compound & case & theory & remark & result \\
\hline
amorphous SiO$_2$ film surface with an areal OH density of 4.1/nm² & reaction O-[C4H12NSi]* + Ru(EtCp)2 → O-Ru(EtCp)* + [C4H12NSi]EtCp (Ru(EtCp)2 = bis(ethylcyclopentadienyl)ruthenium) at a full inhibitor layer of bis(dimethylamino)dimethylsilane (bound by SiMe2(NMe2)2 + H* → SiC4H12N* + C2H7N; 2.1 per nm²), 1.45 nm² surface unit cell, gas-phase pressure of 10 Pa & transition-state theory on ωB97M-V//r2SCAN+rVV10 & not checked against measurements; from a constrained structure, not a true saddle; one patch of a glass that a learned potential made; the slab has a lower form; with estimated vibrations & log10 of the surface reaction rate constant relative to the adsorbed state, k in s⁻¹, T = 250 °C -30.9 \\
electron-impact fragmentation of AsFCl₂ gas into the cation AsCl₂⁺ and the atomic anion F⁻ & - & ωB97M-V//ωB97X-D3(BJ) & not checked against measurements & 0 K thermochemical threshold energy 9.78 eV \\
Mo(110) with half a monolayer of O adsorbed at three-fold hollows in a (2×1) pattern & Mo atom (bonded to 6 C) of intact adsorbed Mo(CO)6, surface coverage 0.89 nm⁻² & r2SCAN on r2SCAN+rVV10 geometries & at best metastable, as a reacted form is lower & initial-state Bader charge of Mo (no core hole) 1.40 e; Bader charge of Mo with the core hole (hole charge included) 1.09 e; adsorbate's uptake of Bader electrons in response to core ionisation (overstates the charge transfer) 0.71 \\
gas-phase oxidative addition Ru(chd)(CO)2 + Si2H6 → Ru(SiH3)2(chd)(CO)2 & chd: 1,3-cyclohexadiene & ωB97X-D3(BJ) & - & Hirshfeld charge of Ru in the first reactant 0.30 e; interatomic distance of the second reactant's Si–Si bond involved in the reaction 2.33 Å; Mayer bond index of the reacting Si–Si bond of the second reactant 0.95; partial atomic charge (Hirshfeld) on the reacting silicon of the second reactant 0.2 e \\
ligand redistribution TiF$_4$(g) + BCl$_3$(g) → TiClF$_3$(g) + BCl$_2$F(g) & - & ωB97M-V//ωB97X-D3(BJ) & - & Eckart tunneling correction factor for the highest transition state at 100 °C 1; Eckart tunneling correction factor for the highest transition state at 200 °C 1; Eckart tunneling correction factor for the highest transition state at 300 °C 1; Eckart tunneling correction factor for the highest transition state at 400 °C 1 \\
amorphous Si3N4 with 4.3 NH2 and 4.3 NH per nm² & reaction [C2H2N3]* + MoO2Cl2 → Cl* + [C2H2N3]MoO2Cl at a full inhibitor layer of 1,2,4-triazole (bound by triazole + NH2* → C2H2N3* + NH3; 3.4 per nm²), 1.16 nm² cell & ωB97M-V//r2SCAN+rVV10 & not checked against measurements; its edge-sharing tetrahedra may be unusually reactive; one patch of a glass that a learned potential made; the slab has a lower form & adsorbed-product state energy with respect to the isolated reactants -0.79 eV; reaction energy including product desorption, relative to the separated reactants 0.42 eV \\
sandwich of non-crystalline HfO$_2$ between TaN(001) slabs (oxygen content raised by 4.8 atoms per nm²) & Ta atom (bonded to 1 O at 1.97 Å and 5 N at 2.17 to 2.25 Å; in the electrode's outer plane) in a stack & PBEsol ΔSCF on r2SCAN geometries & atoms' shifts narrowly missed their lab check; one small model of the interface; the stack has a lower, rebuilt form & Ta 4f binding energy relative to gas-phase TaF$_5$ (solid referenced to the Fermi level, gas to the vacuum level) -11.07 eV; shift in Ta 4f binding energy from its average over the electrode's interior tantalum atoms 0.32 eV; ΔE$_B$(Ta 4f, initial state) relative to the electrode interior mean 0.26 eV; core-hole screening contribution to the Ta 4f binding energy shift from the average line position inside the electrode 0.06 eV \\
In-doped monoclinic HfO$_2$ (P21/c) with In on 18.8% of cation sites and charge-compensating vacancies on 4.69% of O sites & cell and ions relaxed to zero stress, single Hf$_{26}$In$_6$O$_{61}$ SQS cell & r2SCAN & - & average low-frequency dielectric constant at constant strain 16.4; minimum principal static dielectric constant (clamped, constant strain) 14.1; intermediate principal clamped static permittivity ε^S 17.0; largest principal static dielectric constant at fixed strain 18.2 \\